DFT results

Within PBEsol, HfZr2N3 [I4/mmm, #139] is found to have a volumetric mass density of 9.56 g/cc, a decomposition energy (negative if stable) of 21 meV atom⁻¹ and a N(EF) of 0.32 per eV per atom.

BaTa2Se4 [Pbcm] was studied in optB88-vdW, where its heat of formation equals -1.16 eV/atom.

Within r2SCAN, Fe4Ni3Pt2 [I4/mmm, #139] (remark: the magnetic order is undecided) is found to have a maximum local magnetic moment of 3.14 μB, a magnetisation μ0M of 1.54 T, a magnitude of the spin polarisation P at the Fermi energy of 57 % and a ferromagnetic stabilization energy relative to the lowest competing magnetic order of 2 meV per magnetic atom.

CoZr2N2Se2 (0001) [R-3m, #166] was studied in r2SCAN, where its γ_surf equals 0.77 J m⁻².